Formula & Functional & Remark & Result \\
\hline
amorphous As$_{22}$Ge$_{11}$Se$_{42}$Te$_{25}$ & r²SCAN with HSE06's shift & a learned potential made the glass & n (λ = 1550 nm) 3.047 \\
amorphous Si$_{0.65}$Ta$_{0.29}$Y$_{0.06}$O$_{1.93}$N$_{0.123}$ & DFT (r2SCAN) & a learned potential made the glass & ΔE$_{form}$ -2.833 eV atom⁻¹ \\
amorphous As$_{27}$Ge$_{22}$Te$_{36}$Se$_{15}$ & r²SCAN with HSE06's shift & a learned potential made the glass; this method failed a lab check: Tauc gap, between like materials & calculated Tauc optical gap 0.789 eV \\
amorphous Ge$_{45}$Sb$_{8}$Se$_{28}$S$_{19}$ & DFT (r2SCAN) & a learned potential made the glass & static dielectric constant ε$_{0}$ 22.1 \\
amorphous Al$_{0.54}$B$_{0.46}$O$_{1.265}$N$_{0.156}$ & DFT (r2SCAN) & a learned potential made the glass & static dielectric constant ε$_{0}$ 6.99 \\
amorphous 81.8Ta$_{2}$O$_{5}$–18.2HfO$_{2}$ (mol%) & r²SCAN+rVV10 & a learned potential made the glass & dens. 7.561 g/cm^3; elastic modulus 88.6 GPa; average cation coordination number 5.60; average bond length d$_{avg}$ 1.971 angstrom; per-atom formation energy -3.08 eV atom⁻¹ \\
amorphous As$_{39}$Si$_{11.5}$Te$_{41.1}$Se$_{8.4}$ & a learned potential & - & dens. 4.730 g/cm^3; total atom concentration 31.13 atoms/nm³; mean coordination number ⟨r⟩ 2.672 \\
amorphous As$_{25}$Sb$_{14}$Se$_{61}$ & r²SCAN+rVV10 & a learned potential made the glass & dens. 4.666 g/cm^3; elastic modulus 15.7 GPa; mean coordination 2.44; average bond length d$_{avg}$ 2.499 angstrom; per-atom formation energy -0.0851 eV atom⁻¹ \\
amorphous 61.4HfO$_{2}$–20.5Al$_{2}$O$_{3}$–18.1SiO$_{2}$ (mol%) & r²SCAN with HSE06's shift & a learned potential made the glass & calculated Tauc optical gap 5.80 eV; n (λ = 633 nm) 1.887 \\
amorphous Zn50Hf28In22 oxide & r²SCAN+rVV10 & a learned potential made the glass & dens. 7.210 g/cm^3; elastic modulus 108 GPa; average cation coordination number 5.12; average bond length d$_{avg}$ 2.069 angstrom; per-atom formation energy -2.34 eV atom⁻¹ \\
amorphous Sb$_{32}$In$_{20}$Ge$_{8}$Te$_{40}$ & r²SCAN with HSE06's shift & a learned potential made the glass & n (λ = 1550 nm) 5.253 \\
amorphous Ti54Sr46 oxide & DFT (r2SCAN) & a learned potential made the glass & static dielectric constant ε$_{0}$ 16.8 \\
amorphous 50.4Al$_{2}$O$_{3}$–40.6SiO$_{2}$–9ZrO$_{2}$ (mol%) & DFT (r2SCAN) & a learned potential made the glass & static dielectric constant ε$_{0}$ 7.26 \\
amorphous Ge$_{22}$Se$_{78}$ & r²SCAN with HSE06's shift & a learned potential made the glass & n (λ = 1550 nm) 2.449 \\
amorphous As$_{40}$Ge$_{13}$Se$_{39}$Te$_{8}$ & r²SCAN with HSE06's shift & a learned potential made the glass & n (λ = 1550 nm) 3.207 \\
amorphous Sb$_{21}$Ge$_{19}$Te$_{60}$ & r²SCAN with HSE06's shift & a learned potential made the glass & n (λ = 1550 nm) 4.738 \\
amorphous 33.3In$_{2}$O$_{3}$–40SiO$_{2}$–26.7WO$_{3}$ (mol%) & DFT (r2SCAN) & a learned potential made the glass & static dielectric constant ε$_{0}$ 11.3 \\
amorphous Fe55B20Co13Ni12 & DFT (r2SCAN) & a learned potential made the glass & dens. 7.633 g/cm^3; mean coordination 12.1; average bond length d$_{avg}$ 2.451 angstrom; per-atom formation energy 0.0112 eV atom⁻¹ \\
amorphous 87.5HfO$_{2}$–8.3SiO$_{2}$–4.2Ta$_{2}$O$_{5}$ (mol%) & r²SCAN with HSE06's shift & a learned potential made the glass & calculated Tauc optical gap 5.17 eV; n (λ = 633 nm) 2.076 \\
amorphous Sb33Te52Se15 & r²SCAN+rVV10 & a learned potential made the glass & dens. 5.726 g/cm^3; elastic modulus 19.6 GPa; mean coordination 2.63; average bond length d$_{avg}$ 2.837 angstrom; per-atom formation energy -0.0257 eV atom⁻¹ \\
amorphous As$_{24}$Ge$_{10}$Se$_{66}$ & DFT (r2SCAN) & a learned potential made the glass & static dielectric constant ε$_{0}$ 9.58 \\
amorphous 37.9Al$_{2}$O$_{3}$–33.1ZrO$_{2}$–22.1SiO$_{2}$–6.9HfO$_{2}$ (mol%) & r²SCAN with HSE06's shift & a learned potential made the glass & calculated Tauc optical gap 5.48 eV; n (λ = 633 nm) 1.805 \\
amorphous 51.5ZnO-19.8In$_{2}$O$_{3}$-28.7SnO$_{2}$ (mol%) & DFT (r2SCAN) & a learned potential made the glass & static dielectric constant ε$_{0}$ 15.2 \\
amorphous 70.1SiO$_{2}$–22.7B$_{2}$O$_{3}$–7.1P$_{2}$O$_{5}$ (mol%) & r²SCAN with HSE06's shift & a learned potential made the glass & calculated Tauc optical gap 8.01 eV; n (λ = 633 nm) 1.461 \\